BaK₂Si₄ (space group Ima2, no. 46), neutral V_K (10-fold site), 28-atom supercell, referenced to the pure elements; RPBE (remark: doubtful: it includes the strain energy of another functional's geometry); defect formation enthalpy ΔH_f: 0.9 eV
CuBS2 (space group I-42d), Si substituting for B, 1 in 8; DFT-r2SCAN; substitution energy: 1.9 eV
ordered InP₀.₈As₀.₂ (space group Imm2, no. 44); DFT-PBE; v_t (polycrystal): 2.512 km/s; elastic Debye temperature θ_D: 278.3 K
ordered GaP₀.₈As₀.₂ (space group Cm, no. 8); DFT-PBEsol; longitudinal sound velocity v_l (polycrystalline): 5.822 km/s; v_t (polycrystal): 3.399 km/s; elastic Debye temperature θ_D: 409.5 K
ZrSiO4 (space group I-4m2), (100) surface, 9.3 Å film; RPBE; E_vac − E_CBM: 2.5 eV
K4Na4O2I3Cl (space group Amm2); DFT-PBEsol (remark: doubtful: it relaxed to a cell whose proportions differ from the given one's by over 8%); hole conductivity effective mass (directional harmonic mean): 1.488 m_0; mixing enthalpy with respect to I4/mmm K₂Na₂OI₂ and I4/mmm K₂Na₂OCl₂: 9.182 meV atom⁻¹
IrRuO₄ (space group P4̄2₁m, no. 113); LAK; near-Fermi-level density of states (DOS, window half-width ≈ 0.4 eV): 0.449 states/eV per atom
ordered Ga₀.₅Al₀.₅N(112̄0) surface (space group P3m1, no. 156), d_slab = 6.3 Å; DFT-PBEsol; specific surface energy: 2.1 J m⁻²
GeSiO4 (space group C2221), P substituting for O (site 1 of 2), 1 in 16; DFT-PBE; net spin magnetisation per cell: 1 μB; highest spin moment of any atom: 0.382 μB
ordered Hf₀.₅Ti₀.₅O₂(010) surface (space group P2₁/m, no. 11), d_slab = 3.8 Å; optB88-vdW; theoretical energy band gap: 4.1 eV [lab value: Hf0.5Ti0.5O2 (orthorhombic, Pbcn): optical gap = 3.42 eV (film, as deposited, indirect allowed transition, XPS Hf:Ti 0.48:0.52, optical absorption)]
hexagonal zinc telluride(112̄0) surface (space group P6₃mc, no. 186), d_slab = 8.6 Å; DFT-PBEsol; IP: 5.4 eV [lab value: ZnTe (phase not stated): ionisation energy = 5.76 eV (photothreshold)]
PtNi3 (space group C2/c); DFT-PBE; minimum interatomic distance: 2.504 Å
PdPtGe₂(010) surface (space group P2₁/m, no. 11), d_slab = 7.3 Å; DFT-PBEsol; average nearest-neighbor distance ⟨d_NN⟩: 2.461 Å; film thickness t from the outermost nuclear positions: 5.566 Å; minimum interatomic distance: 2.425 Å
SnPbS₂(101̄0) surface (space group R3̄m, no. 166), d_slab = 8.3 Å; DFT-PBEsol; E_vac − E_CBM: 4.2 eV
GaIn₂P₃ (space group P3m1, no. 156), neutral V_In (site 2 of 2), 24-atom supercell, referenced to the pure elements; PBE+D3(BJ) (remark: doubtful: it includes the strain energy of another functional's geometry); defect formation enthalpy ΔH_f: 3.6 eV
Hg₂ZnCd₉S₁₂ (space group Cm, no. 8); DFT-PBE; theoretical energy band gap: 0.9 eV
VTaN₂ (space group P6̄, no. 174); RPBE; mean atomic volume: 11 A^3/atom
SnSrP, (100) thin film, slab thickness of about 9 Å, surface indexed in the ordered cell; DFT-PBEsol; electron work function: 3.4 eV
BPC2, (110) film, about 11 Å thick ({112} on the underlying tetragonal axes); PBEsol+D3; E_vac − E_CBM: 4.7 eV
Al₂BAs₃(112̄0) surface (space group P3m1, no. 156), d_slab = 7.7 Å; SCAN; IP: 5.4 eV
rhombohedral diantimony tritelluride (space group R3̄m, no. 166), 2D sheet, number of layers: 1; PBE+D3(BJ); electron effective mass: 0.10 m_0
MoWN2 (space group P-6m2), (11-20) surface, 8.5 Å film; DFT-r2SCAN; specific surface energy: 1.9 J m⁻²
ordered Ba₀.₅Sr₀.₅F₂(112̄0) surface (space group R3̄m, no. 166), d_slab = 4.3 Å; revTPSS (remark: doubtful: it includes the strain energy of another functional's geometry); specific surface energy: 0.4 J m⁻²
ZnCd₃SSe₃(010) surface (space group Cm, no. 8), d_slab = 8.3 Å; WC; IP: 6.0 eV